Simulation summary

Q: What does HSE06 give for N on O's site next to Y on Zr's site in monoclinic ZrO2 [P21/c] (charge +3, spin 1/2, on the O site with 3 Zr at a mean 2.09 Å, about C1 symmetry, nucleus: O with 1 N at 1.36 Å and 3 Zr at 2.26 to 2.41 Å, 1.36 Å from the atom with the most spin)?
A: The net p spin on the atom (in its PAW sphere) is 0.085 electrons.